1. orthorhombic intermetallic CsNa₂Bi (#59): PET-MAD-S 1.6 (machine-learned potential) heat of formation -0.51 eV/atom
2. tetragonal intermetallic Ti₂Ir (#140), lattice parameters set to Zr₂Ir values: HSE06 hybrid DFT (remark: without LO-TO splitting) ω_max(Γ) 238 cm-1
3. trigonal titanium tin oxide Ti₂SnO₆ (#162): rigid-ion Morse (force field) isotropic shear modulus μ (Hill approximation) 121.2 GPa, Young's modulus (Voigt–Reuss–Hill average) 305.2 GPa, elastic stiffness c11 391.6 GPa, elastic stiffness c12 143.2 GPa, elastic stiffness c13 133.3 GPa, elastic stiffness c33 310.4 GPa
4. Hg3Zn4Se7 (R3): GAM volume per atom 28.0 Å^3/atom
5. tetragonal intermetallic Ir₂RhZn (#119): HSEsol calculated bandgap energy 0.00 eV
6. tetragonal barium lanthanum copper oxide BaLaCuO₄ (#107): HSE06 hybrid DFT (remark: doubtful: it relaxed to a cell whose proportions differ from the given one's by over 8%) heat of formation -2.11 eV/atom
7. Cd5S2SeTe2 (I-4m2): AM05+U volume per atom 29.4 Å^3/atom
8. tetragonal BeZnSi₂Bi₄ (#82): GGA-PBEsol B_0 48 GPa
9. trigonal ordered GeS₀.₅SeTe₀.₅ (#156), lattice parameters set to Zr₂SSe₂Te values: r2SCAN+rVV10 lowest zone-center optical phonon frequency (negative if imaginary) 17.93 cm-1
10. ZrNi2Cu3 (P6/mmm): HSE06 hybrid DFT lowest zone-center optical phonon frequency (negative if imaginary) 16.62 cm-1
11. SrCu3Ga (I4mm): r2SCAN+D3(BJ) volume per atom 17.7 Å^3/atom
12. cubic intermetallic NiCuGaAl (#216): r2SCAN meta-GGA volume per atom 12.3 Å^3/atom
13. rhombohedral HgCN₂ (#166): RPA@r2SCAN heat of formation 0.62 eV/atom [experimental value: HgCN2 (phase not stated): formation enthalpy = 276 kJ/mol (298 K)]
14. tetragonal Li₂HgSiSe₄ (#121): rev-vdW-DF2 isotropic shear modulus μ (Hill approximation) 14.73 GPa, Young's modulus (Voigt–Reuss–Hill average) 38.95 GPa, elastic stiffness c11 53.79 GPa, elastic stiffness c12 34.61 GPa, elastic stiffness c13 28.45 GPa
15. trigonal zinc oxide ZnO (#156), (0001) in-plane biaxial strain of -1.2%: DD-RSH-CAM calculated bandgap energy 3.81 eV [experimental value: unstrained ZnO (hexagonal): band gap = 3.3 eV (298 K, direct, approximate)]
16. Zn2PCl2 (C2/m): MS0 (remark: doubtful: the cell isn't fully relaxed) directional harmonic mean hole mass ⟨1/m_h*⟩⁻¹ 0.729 m₀
17. cubic palladium silicide PdSi₂ (#225): r2SCAN meta-GGA ρ_calc 5.626 g/cm³, mean nearest-neighbour distance 2.498 Å, lattice parameter a 5.768 Å, mean bond length between the Si site and its 4 nearest neighbours 2.498 Å
18. tetragonal lanthanum cadmium tin germanide LaCd₂SnGe (#107): PET-OMat-S (machine-learned potential) heat of formation -0.36 eV/atom
19. monoclinic lanthanum lutetium scandium oxide La₂LuScO₆ (#14): MACE-MPA-0+D3(BJ) (machine-learned potential) heat of formation -3.81 eV/atom
20. orthorhombic intermetallic ZrZn₅ (#65): HSE06 hybrid DFT mean density of states in a window of roughly ±0.2 eV centred on E_F 0.311 states/eV per atom, isotropic shear modulus μ (Hill approximation) 52.46 GPa, Young's modulus (Voigt–Reuss–Hill average) 131.8 GPa, Voigt-Reuss-Hill Poisson ratio ν_VRH 0.256, polycrystalline longitudinal sound velocity 4.729 km s⁻¹, transverse wave speed c_T in a polycrystalline solid 2.707 km s⁻¹
21. CaYNO (P4/mmm): DFT-LDA calculated E_g^dir 0.510 eV
22. Sn2GeSi2 (R-3m), +0.8% biaxial strain in the (0001) plane: HSE06 hybrid DFT strain energy 1.428 meV/atom, mean biaxial stress (tension positive) 1.105 GPa
23. tetragonal strontium copper oxide SrCu₂O₂ (#141), +2% axial strain along [001] at fixed cross-section: HSE03 calculated bandgap energy 3.01 eV [experimental value: unstrained SrCu2O2 (tetragonal, I41/amd): optical gap = 3.3 eV (direct, approximate)]
24. tetragonal lithium radium lead selenide Li₂RaPbSe₄ (#121): HSE06 hybrid DFT calculated bandgap energy 1.72 eV